## oxygen vacancy in amorphous In–Ga–Zn–O (In:Ga:Zn = 3:2:1), 174-atom sample no. 3
HSE06 + transition-state theory with r²SCAN prefactors results
remark: a learned potential made the glass; not checked against measurements; corrected for the glass's own relaxation
log D (base 10, D in cm²/s) for the +2 charge state at 100 °C: -17.5
log D (base 10, D in cm²/s) for the +2 charge state at 200 °C: -14.2
log D (base 10, D in cm²/s) for the +2 charge state at 300 °C: -12.2
log D (base 10, D in cm²/s) for the +2 charge state at 400 °C: -10.7

## interstitial H in amorphous Ga-Zn-O with an Ga/Zn atomic ratio of 1/5, mean over samples
r²SCAN + transition-state theory results
remark: a learned potential made the glass; the activation energy is too high, to judge by measurements
log D (base 10, D in cm²/s) for the +1 charge state at 100 °C: -17.0
log D (base 10, D in cm²/s) for the +1 charge state at 200 °C: -13.6
log D (base 10, D in cm²/s) for the +1 charge state at 300 °C: -11.5
log D (base 10, D in cm²/s) for the +1 charge state at 400 °C: -10.0

## interstitial H in a non-crystalline In-Ga-Zn mixed oxide (In:Ga:Zn = 1:4:1 by moles of metal), 174-atom sample no. 5
r²SCAN + transition-state theory results
remark: a learned potential made the glass; the activation energy is too high, to judge by measurements
log10 of the effective defect diffusivity in cm²/s at 300 °C, Fermi level at the conduction band minimum, including trapping at charge -1: -14.0

## H_i in low-density a-InGaZnO₄ (ρ = 5.53 g/cm³), 168-atom sample no. 8
HISS + transition-state theory with r²SCAN prefactors results
remark: a learned potential made the glass; the activation energy is too high, to judge by measurements
log D (base 10, D in cm²/s) for the +1 charge state at 100 °C: -22.1
log D (base 10, D in cm²/s) for the +1 charge state at 200 °C: -17.6
log D (base 10, D in cm²/s) for the +1 charge state at 300 °C: -14.7
log D (base 10, D in cm²/s) for the +1 charge state at 400 °C: -12.6

## interstitial H in amorphous In-Ga-O with an In/Ga atomic ratio of 1/5, 180-atom sample no. 7
DD-PBE0 + transition-state theory with r²SCAN prefactors results
remark: a learned potential made the glass; the activation energy is too high, to judge by measurements
log D (base 10, D in cm²/s) for the +1 charge state at 100 °C: -19.4
log D (base 10, D in cm²/s) for the +1 charge state at 200 °C: -15.5
log D (base 10, D in cm²/s) for the +1 charge state at 300 °C: -12.9
log D (base 10, D in cm²/s) for the +1 charge state at 400 °C: -11.1

## interstitial H in amorphous In-Zn oxide (In:Zn = 1:3), 153-atom sample no. 7
HSE06 + transition-state theory with r²SCAN prefactors results
remark: a learned potential made the glass; the activation energy is too high, to judge by measurements
log D (base 10, D in cm²/s) for the +1 charge state at 100 °C: -18.1
log D (base 10, D in cm²/s) for the +1 charge state at 200 °C: -14.3
log D (base 10, D in cm²/s) for the +1 charge state at 300 °C: -11.9
log D (base 10, D in cm²/s) for the +1 charge state at 400 °C: -10.2

## interstitial H in amorphous In-Ga-Zn oxide (In:Ga:Zn = 1:1:4), 156-atom sample no. 5
r²SCAN + transition-state theory results
remark: a learned potential made the glass; the activation energy is too high, to judge by measurements
log D (base 10, D in cm²/s) for the +1 charge state at 100 °C: -17.8
log D (base 10, D in cm²/s) for the +1 charge state at 200 °C: -14.2
log D (base 10, D in cm²/s) for the +1 charge state at 300 °C: -11.9
log D (base 10, D in cm²/s) for the +1 charge state at 400 °C: -10.3

## V_O in amorphous In-Zn-O (In:Zn = 2:1 at. ratio), 168-atom sample no. 1
HISS + transition-state theory with r²SCAN prefactors results
remark: a learned potential made the glass; not checked against measurements
log D (base 10, D in cm²/s) for the +2 charge state at 100 °C: -13.1
log D (base 10, D in cm²/s) for the +2 charge state at 200 °C: -10.3
log D (base 10, D in cm²/s) for the +2 charge state at 300 °C: -8.6
log D (base 10, D in cm²/s) for the +2 charge state at 400 °C: -7.4

## oxygen vacancy in amorphous In–Ga–Zn–O (In:Ga:Zn = 4:2:3), 168-atom sample no. 1
HISS + transition-state theory with r²SCAN prefactors results
remark: a learned potential made the glass; not checked against measurements
log D (base 10, D in cm²/s) for the +2 charge state at 100 °C: -26.2
log D (base 10, D in cm²/s) for the +2 charge state at 200 °C: -20.6
log D (base 10, D in cm²/s) for the +2 charge state at 300 °C: -17.0
log D (base 10, D in cm²/s) for the +2 charge state at 400 °C: -14.4

## an O vacancy in amorphous Ga-Zn oxide (Ga:Zn = 1:1), 162-atom sample no. 7
HSE06 (relaxed in HSE06) + transition-state theory with r²SCAN prefactors results
remark: a learned potential made the glass; not checked against measurements
log10 of the effective defect diffusivity in cm²/s at 100 °C, Fermi level at the conduction band minimum, including trapping at charge 0: -28.0
log10 of the effective defect diffusivity in cm²/s at 200 °C, Fermi level at the conduction band minimum, including trapping at charge 0: -22.1
log10 of the effective defect diffusivity in cm²/s at 300 °C, Fermi level at the conduction band minimum, including trapping at charge 0: -18.3
log10 of the effective defect diffusivity in cm²/s at 400 °C, Fermi level at the conduction band minimum, including trapping at charge 0: -15.6

## oxygen vacancy in amorphous In–Ga–Zn–O (In:Ga:Zn = 2:1:3), 162-atom sample no. 2
HSE06 + transition-state theory with r²SCAN prefactors results
remark: a learned potential made the glass; not checked against measurements; corrected for the glass's own relaxation
log D (base 10, D in cm²/s) for the +2 charge state at 100 °C: -12.7
log D (base 10, D in cm²/s) for the +2 charge state at 200 °C: -10.1
log D (base 10, D in cm²/s) for the +2 charge state at 300 °C: -8.4
log D (base 10, D in cm²/s) for the +2 charge state at 400 °C: -7.3

## V_O in amorphous In-Ga-O (In:Ga = 3:1 at. ratio), 180-atom sample no. 2
HSE06 (relaxed in HSE06) + transition-state theory with r²SCAN prefactors results
remark: a learned potential made the glass; not checked against measurements
log D (base 10, D in cm²/s) for the +2 charge state at 100 °C: -23.8
log D (base 10, D in cm²/s) for the +2 charge state at 200 °C: -18.9
log D (base 10, D in cm²/s) for the +2 charge state at 300 °C: -15.7
log D (base 10, D in cm²/s) for the +2 charge state at 400 °C: -13.5

## an O vacancy in amorphous In-Zn oxide (In:Zn = 1:5), mean over samples
HSE06 + transition-state theory with r²SCAN prefactors results
remark: a learned potential made the glass; not checked against measurements
log D (base 10, D in cm²/s) for the +2 charge state at 100 °C: -18.3
log D (base 10, D in cm²/s) for the +2 charge state at 200 °C: -14.7
log D (base 10, D in cm²/s) for the +2 charge state at 300 °C: -12.3
log D (base 10, D in cm²/s) for the +2 charge state at 400 °C: -10.6

## interstitial H in a non-crystalline In-Ga-Zn mixed oxide (In:Ga:Zn = 3:1:2 by moles of metal), mean over samples
HSE06 + transition-state theory with r²SCAN prefactors results
remark: a learned potential made the glass; the activation energy is too high, to judge by measurements
log10 of the effective defect diffusivity in cm²/s at 100 °C, Fermi level at the conduction band minimum, including trapping at charge -1: -18.0
log10 of the effective defect diffusivity in cm²/s at 200 °C, Fermi level at the conduction band minimum, including trapping at charge -1: -14.5
log10 of the effective defect diffusivity in cm²/s at 300 °C, Fermi level at the conduction band minimum, including trapping at charge -1: -12.2
log10 of the effective defect diffusivity in cm²/s at 400 °C, Fermi level at the conduction band minimum, including trapping at charge -1: -10.6

## an O vacancy in amorphous In-Ga-Zn oxide (In:Ga:Zn = 2:1:2), 161-atom sample no. 4
HSE06 (relaxed in HSE06) + transition-state theory with r²SCAN prefactors results
remark: a learned potential made the glass; not checked against measurements; corrected for the glass's own relaxation
log D (base 10, D in cm²/s) for the +2 charge state at 100 °C: -21.0
log D (base 10, D in cm²/s) for the +2 charge state at 200 °C: -16.9
log D (base 10, D in cm²/s) for the +2 charge state at 300 °C: -14.2
log D (base 10, D in cm²/s) for the +2 charge state at 400 °C: -12.2

## oxygen vacancy in amorphous In–Ga–Zn–O (In:Ga:Zn = 2:3:1), 174-atom sample no. 4
HSE06 + transition-state theory with r²SCAN prefactors results
remark: a learned potential made the glass; not checked against measurements; corrected for the glass's own relaxation
log D (base 10, D in cm²/s) for the +2 charge state at 100 °C: -17.1
log D (base 10, D in cm²/s) for the +2 charge state at 200 °C: -13.7
log D (base 10, D in cm²/s) for the +2 charge state at 300 °C: -11.4
log D (base 10, D in cm²/s) for the +2 charge state at 400 °C: -9.8

## interstitial H in amorphous Ga-Zn oxide (Ga:Zn = 5:1), 174-atom sample no. 6
HISS + transition-state theory with r²SCAN prefactors results
remark: a learned potential made the glass; the activation energy is too high, to judge by measurements
log10 of the effective defect diffusivity in cm²/s at 100 °C, Fermi level at the conduction band minimum, including trapping at charge -1: -28.6
log10 of the effective defect diffusivity in cm²/s at 200 °C, Fermi level at the conduction band minimum, including trapping at charge -1: -22.6
log10 of the effective defect diffusivity in cm²/s at 300 °C, Fermi level at the conduction band minimum, including trapping at charge -1: -18.7
log10 of the effective defect diffusivity in cm²/s at 400 °C, Fermi level at the conduction band minimum, including trapping at charge -1: -15.9

## V_O in amorphous In-Zn-O (In:Zn = 5:1 at. ratio), 174-atom sample no. 2
HSE06 + transition-state theory with r²SCAN prefactors results
remark: a learned potential made the glass; not checked against measurements
log10 of the effective defect diffusivity in cm²/s at 100 °C, Fermi level at the conduction band minimum, including trapping at charge 0: -15.2
log10 of the effective defect diffusivity in cm²/s at 200 °C, Fermi level at the conduction band minimum, including trapping at charge 0: -12.6
log10 of the effective defect diffusivity in cm²/s at 300 °C, Fermi level at the conduction band minimum, including trapping at charge 0: -10.9
log10 of the effective defect diffusivity in cm²/s at 400 °C, Fermi level at the conduction band minimum, including trapping at charge 0: -9.8

## oxygen vacancy in amorphous In–Ga–Zn–O (In:Ga:Zn = 2:1:1), 171-atom sample no. 7
HSE06 + transition-state theory with r²SCAN prefactors results
remark: a learned potential made the glass; not checked against measurements; corrected for the glass's own relaxation
log10 of the effective defect diffusivity in cm²/s at 100 °C, Fermi level at the conduction band minimum, including trapping at charge 0: -18.5
log10 of the effective defect diffusivity in cm²/s at 200 °C, Fermi level at the conduction band minimum, including trapping at charge 0: -14.9
log10 of the effective defect diffusivity in cm²/s at 300 °C, Fermi level at the conduction band minimum, including trapping at charge 0: -12.5
log10 of the effective defect diffusivity in cm²/s at 400 °C, Fermi level at the conduction band minimum, including trapping at charge 0: -10.9

## interstitial H in a non-crystalline In-Ga-Zn mixed oxide (In:Ga:Zn = 1:2:1 by moles of metal), 171-atom sample no. 2
HSE06 + transition-state theory with r²SCAN prefactors results
remark: a learned potential made the glass; the activation energy is too high, to judge by measurements
log D (base 10, D in cm²/s) for the +1 charge state at 100 °C: -19.9
log D (base 10, D in cm²/s) for the +1 charge state at 200 °C: -16.0
log D (base 10, D in cm²/s) for the +1 charge state at 300 °C: -13.5
log D (base 10, D in cm²/s) for the +1 charge state at 400 °C: -11.7

## oxygen vacancy in amorphous In–Ga–Zn–O (In:Ga:Zn = 1:3:6), mean over samples
DD-PBE0 + transition-state theory with r²SCAN prefactors results
remark: a learned potential made the glass; not checked against measurements
log10 of the effective defect diffusivity in cm²/s at 100 °C, Fermi level at the conduction band minimum, including trapping at charge 0: -35.2
log10 of the effective defect diffusivity in cm²/s at 200 °C, Fermi level at the conduction band minimum, including trapping at charge 0: -27.9
log10 of the effective defect diffusivity in cm²/s at 300 °C, Fermi level at the conduction band minimum, including trapping at charge 0: -23.1
log10 of the effective defect diffusivity in cm²/s at 400 °C, Fermi level at the conduction band minimum, including trapping at charge 0: -19.8

## interstitial H in a non-crystalline In-Ga-Zn mixed oxide (In:Ga:Zn = 4:1:1 by moles of metal), 174-atom sample no. 2
HISS + transition-state theory with r²SCAN prefactors results
remark: a learned potential made the glass; the activation energy is too high, to judge by measurements; the highest saddle's energy is only estimated
log D (base 10, D in cm²/s) for the +1 charge state at 100 °C: -20.6
log D (base 10, D in cm²/s) for the +1 charge state at 200 °C: -16.7
log D (base 10, D in cm²/s) for the +1 charge state at 300 °C: -14.1
log D (base 10, D in cm²/s) for the +1 charge state at 400 °C: -12.2

## oxygen vacancy in amorphous In–Ga–Zn–O (In:Ga:Zn = 5:1:6), 162-atom sample no. 2
HISS + transition-state theory with r²SCAN prefactors results
remark: a learned potential made the glass; not checked against measurements; corrected for the glass's own relaxation
log D (base 10, D in cm²/s) for the +2 charge state at 100 °C: -22.6
log D (base 10, D in cm²/s) for the +2 charge state at 200 °C: -17.8
log D (base 10, D in cm²/s) for the +2 charge state at 300 °C: -14.8
log D (base 10, D in cm²/s) for the +2 charge state at 400 °C: -12.6

## V_O in amorphous Ga-Zn-O (Ga:Zn = 2:1 at. ratio), 168-atom sample no. 1
HISS + transition-state theory with r²SCAN prefactors results
remark: a learned potential made the glass; not checked against measurements
log10 of the effective defect diffusivity in cm²/s at 100 °C, Fermi level at the conduction band minimum, including trapping at charge 0: -42.7
log10 of the effective defect diffusivity in cm²/s at 200 °C, Fermi level at the conduction band minimum, including trapping at charge 0: -33.9
log10 of the effective defect diffusivity in cm²/s at 300 °C, Fermi level at the conduction band minimum, including trapping at charge 0: -28.2
log10 of the effective defect diffusivity in cm²/s at 400 °C, Fermi level at the conduction band minimum, including trapping at charge 0: -24.2

## interstitial H in non-crystalline Ga₂O₃, 180-atom sample no. 4
HSE06 + transition-state theory with r²SCAN prefactors results
remark: a learned potential made the glass; the activation energy is too high, to judge by measurements
log10 of the effective defect diffusivity in cm²/s at 100 °C, Fermi level at the conduction band minimum, including trapping at charge -1: -20.3
log10 of the effective defect diffusivity in cm²/s at 200 °C, Fermi level at the conduction band minimum, including trapping at charge -1: -16.3
log10 of the effective defect diffusivity in cm²/s at 300 °C, Fermi level at the conduction band minimum, including trapping at charge -1: -13.7
log10 of the effective defect diffusivity in cm²/s at 400 °C, Fermi level at the conduction band minimum, including trapping at charge -1: -11.9

## V_O in amorphous In-Ga-O (In:Ga = 1:2 at. ratio), 180-atom sample no. 3
HSE06 (relaxed in HSE06) + transition-state theory with r²SCAN prefactors results
remark: a learned potential made the glass; not checked against measurements
log10 of the effective defect diffusivity in cm²/s at 100 °C, Fermi level at the conduction band minimum, including trapping at charge 0: -14.7
log10 of the effective defect diffusivity in cm²/s at 200 °C, Fermi level at the conduction band minimum, including trapping at charge 0: -11.8
log10 of the effective defect diffusivity in cm²/s at 300 °C, Fermi level at the conduction band minimum, including trapping at charge 0: -10.0
log10 of the effective defect diffusivity in cm²/s at 400 °C, Fermi level at the conduction band minimum, including trapping at charge 0: -8.8

## an O vacancy in amorphous In-Ga oxide (In:Ga = 1:1), 180-atom sample no. 3
HISS + transition-state theory with r²SCAN prefactors results
remark: a learned potential made the glass; not checked against measurements; the highest saddle's energy is only estimated; corrected for the glass's own relaxation
log10 of the effective defect diffusivity in cm²/s at 100 °C, Fermi level at the conduction band minimum, including trapping at charge 0: -24.5
log10 of the effective defect diffusivity in cm²/s at 200 °C, Fermi level at the conduction band minimum, including trapping at charge 0: -19.5
log10 of the effective defect diffusivity in cm²/s at 300 °C, Fermi level at the conduction band minimum, including trapping at charge 0: -16.3

## V_O in amorphous Ga-Zn-O (Ga:Zn = 1:2 at. ratio), 156-atom sample no. 1
HSE06 (relaxed in HSE06) + transition-state theory with r²SCAN prefactors results
remark: a learned potential made the glass; not checked against measurements
log10 of the effective defect diffusivity in cm²/s at 100 °C, Fermi level at the conduction band minimum, including trapping at charge 0: -24.2
log10 of the effective defect diffusivity in cm²/s at 200 °C, Fermi level at the conduction band minimum, including trapping at charge 0: -19.2
log10 of the effective defect diffusivity in cm²/s at 300 °C, Fermi level at the conduction band minimum, including trapping at charge 0: -15.9
log10 of the effective defect diffusivity in cm²/s at 400 °C, Fermi level at the conduction band minimum, including trapping at charge 0: -13.7

## interstitial H in a non-crystalline In-Ga-Zn mixed oxide (In:Ga:Zn = 10:1:1 by moles of metal), 177-atom sample no. 3
HSE06 + transition-state theory with r²SCAN prefactors results
remark: a learned potential made the glass; the activation energy is too high, to judge by measurements
log D (base 10, D in cm²/s) for the +1 charge state at 100 °C: -18.0
log D (base 10, D in cm²/s) for the +1 charge state at 200 °C: -14.4
log D (base 10, D in cm²/s) for the +1 charge state at 300 °C: -12.1
log D (base 10, D in cm²/s) for the +1 charge state at 400 °C: -10.5

## interstitial H in amorphous In-Ga-Zn oxide (In:Ga:Zn = 1:1:2), mean over samples
HSE06 (relaxed in HSE06) + transition-state theory with r²SCAN prefactors results
remark: a learned potential made the glass; the activation energy is too high, to judge by measurements
log D (base 10, D in cm²/s) for the +1 charge state at 100 °C: -17.9
log D (base 10, D in cm²/s) for the +1 charge state at 200 °C: -14.4
log D (base 10, D in cm²/s) for the +1 charge state at 300 °C: -12.2
log D (base 10, D in cm²/s) for the +1 charge state at 400 °C: -10.6

## interstitial H in amorphous In-Ga-Zn oxide (In:Ga:Zn = 2:2:1), 168-atom sample no. 3
HSE06 + transition-state theory with r²SCAN prefactors results
remark: a learned potential made the glass; the activation energy is too high, to judge by measurements
log10 of the effective defect diffusivity in cm²/s at 300 °C, Fermi level at the conduction band minimum, including trapping at charge -1: -12.6
log10 of the effective defect diffusivity in cm²/s at 400 °C, Fermi level at the conduction band minimum, including trapping at charge -1: -11.0

## interstitial H in a non-crystalline In-Ga-Zn mixed oxide (In:Ga:Zn = 1:3:2 by moles of metal), 168-atom sample no. 7
HISS + transition-state theory with r²SCAN prefactors results
remark: a learned potential made the glass; the activation energy is too high, to judge by measurements
log D (base 10, D in cm²/s) for the +1 charge state at 100 °C: -16.8
log D (base 10, D in cm²/s) for the +1 charge state at 200 °C: -13.7
log D (base 10, D in cm²/s) for the +1 charge state at 300 °C: -11.7
log D (base 10, D in cm²/s) for the +1 charge state at 400 °C: -10.3